Calculated properties

| Crystal | Space group | Case | Method | Remark | Calculated band gap [eV] | expt. |
|---|---|---|---|---|---|---|
| orthorhombic Cu$_{2}$LiKBr$_{4}$ | I222 | - | HSE06 | - | 3.4 | - |
| WCrO4 | Immm | - | HSE06 | doubtful: the cells may differ in a second way, such as a distortion that only some of them made, so their differences needn't come from the stated change | 1.9 | - |
| BeCdHgTe3 | P3m1 | - | LDA | - | 0.5 | - |
| tetragonal AgSrSCl | P4/nmm | - | LDA | - | 1.0 | - |
| cubic GaTlFr$_{2}$Cl$_{6}$ | Fm$\bar{3}$m | at the lattice parameters of Fr$_{2}$TlInCl$_{6}$ | HSE06 | - | 3.9 | - |
| rhombohedral Ga$_{2}$CaAs$_{2}$O$_{7}$ | R32 | - | evGW0@r2SCAN | - | 6.6 | - |
| Pt | - | +3% strain applied along the [111] axis | HSE06 | - | 0.0 | unstrained Pt (Fm-3m): band gap = 0 eV (a metal, no gap) |
| monoclinic GaSCl | P2$_{1}$/m | - | r2SCAN+D3(BJ) | - | 3.1 | - |